Calculations on Sc$_{2}$Ti$_{3}$Zn$_{2}$ (No. 160) with r2SCAN meta-GGA yield a mean Bader basin volume (Sc) of 12.4 Å³, a mean Bader basin volume (Ti) of 17.8 Å³ and a mean Bader basin volume (Zn) of 23.8 Å³.
Calculations on TaNi8 (I4/mmm) with r2SCAN meta-GGA yield a site moments (Ta) of -0.10 μB.
Calculations on BaAg$_{6}$As$_{2}$ (No. 123) with r2SCAN meta-GGA yield an interband ε2 (3 eV) of 11 and an interband ε2 (5 eV) of 5.1.
With r2SCAN meta-GGA, we obtain for Zn$_{4}$FeSe$_{5}$ (No. 160) a mean Bader basin volume (Zn) of 14.6 Å³, a mean Bader basin volume (Fe) of 14.7 Å³ and a mean Bader basin volume (Se) of 30.8 Å³.
With r2SCAN meta-GGA, we obtain for Na$_{5}$AgCl$_{6}$ (No. 12) an electrons per atom (filled shells, Ag 4d) of 9.9, a band centre from the valence band top (filled shells, Ag 4d) of -1.37 eV, an electrons per atom (filled shells, Cl 3p) of 5.7 and a band centre from the valence band top (filled shells, Cl 3p) of -2.21 eV.
Calculations on NaInSe2 (R-3m) with GW (G0W0@r2SCAN) yield a calculated least direct gap of 2.46 eV, a quasiparticle weight at valence top of 0.76, a quasiparticle weight at conduction bottom of 0.80, a calculated band gap with spin-orbit coupling of 2.23 eV and a calculated least direct gap with spin-orbit coupling of 2.34 eV.
Calculations on Ca$_{2}$Ni$_{3}$Cu$_{4}$ (No. 69) with r2SCAN meta-GGA yield a states at the Fermi level of 0.45 per eV per atom.
Calculations on Sr$_{3}$InGaSn$_{2}$ (No. 44) with r2SCAN meta-GGA yield a width of hyperbolic range of 0.51 eV and a mean interband ε2 from 800 to 2500 nm of 9.7.
Calculations on C$_{14}$H$_{24}$Cu$_{2}$O$_{18}$ (No. 2) with r2SCAN+rVV10 shifted to the HSE06 gap yield an onset of direct absorption at 1 per μm of 3.61 eV, a calculated onset above band gap of 0.11 eV, an onset of direct absorption at 10 per μm of 4.57 eV, a direct absorption at 589 nm of 0.00 per μm and an efficiency of an ideal solar cell 0.5 μm thick by direct absorption of 0.5 %.
Calculations on Ba$_{3}$Bi$_{2}$ZnO$_{9}$ (No. 164) with HSE06 hybrid DFT yield a calculated band gap of 0.0 eV.
With r2SCAN+rVV10 shifted to the HSE06 gap, we obtain for C8H24N2O4S (P42/nmc) an onset of direct absorption at 1 per μm of 7.42 eV, a calculated onset above band gap of 1.56 eV, an onset of direct absorption at 10 per μm of 8.90 eV, a direct absorption at 589 nm of 0.00 per μm and an efficiency of an ideal solar cell 0.5 μm thick by direct absorption of 0.0 %.
With r2SCAN meta-GGA, we obtain for Ba$_{3}$Ag$_{2}$Zn$_{2}$ (No. 71) a field gradient Vzz (Ag) of 8.60 ×10²¹ V/m², a field gradient's asymmetry (Ag) of 0.64, a field gradient Vzz (Zn) of 4.55 ×10²¹ V/m², a field gradient's asymmetry (Zn) of 0.28, a quadrupole coupling size (Zn) of 13.4 MHz and a highest NQR line (Zn) of 3.96 MHz.
Calculations on Ag$_{2}$GaSbTe$_{4}$ (No. 42) with r2SCAN+rVV10 yield an elastic constant (C44) of 10.4 GPa and an elastic constant (C66) of 10.3 GPa.
Calculations on Cs$_{2}$NaAg$_{3}$F$_{12}$ (No. 148) with r2SCAN meta-GGA yield a hole mass (in the ab plane) of 4.2 m_e and a hole mass (along c) of 45 m_e.
With r2SCAN meta-GGA, we obtain for Rb$_{2}$Au(HF$_{2}$)F$_{4}$ (No. 139) a hole mass (along c) of 0.45 m_e.
With r2SCAN meta-GGA, we obtain for Zr$_{20}$Ge$_{13}$ (No. 10) a states at the Fermi level of 0.46 per eV per atom.
With r2SCAN meta-GGA, we obtain for Y$_{3}$Al (No. 59) a states at the Fermi level of 0.92 per eV per atom.
Calculations on Nb$_{2}$CrMn (No. 225) with r2SCAN meta-GGA yield a nearest neighbours (Nb–Cr) of 2.66 Å and a nearest neighbours (Nb–Mn) of 2.66 Å.
With r2SCAN meta-GGA, we obtain for MgAg$_{4}$Bi (No. 216) a mean Bader charge (Mg) of 1.49 e, a mean Bader charge (Ag) of -0.32 e and a mean Bader charge (Bi) of -0.22 e.
Calculations on the 119Sn Mössbauer parameters of Mg$_{2}$AgSn$_{2}$ (No. 65) with r2SCAN meta-GGA yield an isomer shift against CaSnO3 or SnO2 (Sn) of 2.61 mm/s, a quadrupole splitting (Sn) of -0.19 mm/s, a field gradient Vzz (Sn) of 2.27 ×10²¹ V/m² and a field gradient's asymmetry (Sn) of 0.18.
Calculations on Pd$_{3}$Au$_{2}$Sb$_{2}$ (No. 12) with r2SCAN meta-GGA yield an elastic constant (C46) of 4.3 GPa.
With r2SCAN+rVV10, we obtain for RbSb$_{4}$F$_{13}$ (No. 87) a mean Bader charge (Rb) of 0.92 e, a mean Bader charge (Sb) of 2.22 e and a mean Bader charge (F) of -0.75 e.
With r2SCAN meta-GGA, we obtain for La3Co7Pd2 (R-3m) a nearest neighbours (Co–Co) of 2.50 Å, a nearest neighbours (Co–Pd) of 2.64 Å, a nearest neighbours (La–Pd) of 2.92 Å and a nearest neighbours (La–Co) of 2.95 Å.
With r2SCAN+rVV10, we obtain for Fr$_{5}$AgSb$_{2}$ (No. 166) a volume of 47 Å³/atom.
Calculations on C$_{6}$H$_{12}$N$_{2}$O$_{2}$S (No. 2) with r2SCAN+rVV10 yield an elastic constant (C24) of 1.9 GPa, an elastic constant (C25) of -0.3 GPa, an elastic constant (C26) of -1.7 GPa, an elastic constant (C34) of 0.2 GPa, an elastic constant (C35) of -0.1 GPa and an elastic constant (C36) of 1.7 GPa.
Calculations on La$_{5}$Ni$_{2}$Ge$_{5}$ (No. 12) with r2SCAN meta-GGA yield a field gradient Vzz (Ni) of 2.98 ×10²¹ V/m², a field gradient's asymmetry (Ni) of 0.06, a quadrupole coupling size (Ni) of 11.7 MHz and a highest NQR line (Ni) of 5.84 MHz.
Calculations on BaLaAg$_{4}$ (No. 47) with r2SCAN meta-GGA yield a plasma frequency of 3.97 eV, a rms Fermi velocity of 4.40 ×10⁵ m/s, a resistivity times mean free path of 15.4 ×10⁻¹⁶ Ω m², a lowest plasma frequency of 3.15 eV, a highest plasma frequency of 4.44 eV and a resistivity times mean free path along best axis of 13.4 ×10⁻¹⁶ Ω m².
With HSE06 hybrid DFT, we obtain for RbAg$_{7}$Br$_{12}$ (No. 204) a calculated band gap of 0.0 eV.
Calculations on ScFe$_{4}$B (No. 191) with r2SCAN meta-GGA yield a states at the Fermi level of 0.38 per eV per atom.
Calculations on Ru$_{5}$GaGe$_{4}$ (No. 123) with r2SCAN meta-GGA yield a bulk modulus of 232 GPa.
Calculations on La$_{3}$BiSb$_{2}$ (No. 71) with r2SCAN+rVV10 yield a mean Bader basin volume (La) of 24.7 Å³, a mean Bader basin volume (Bi) of 46.6 Å³ and a mean Bader basin volume (Sb) of 45.6 Å³.
With r2SCAN meta-GGA, we obtain for Ta$_{2}$BSb (No. 194) a permittivity at 633 nm (ε1) of -2.8 and a permittivity at 633 nm (ε2) of 20.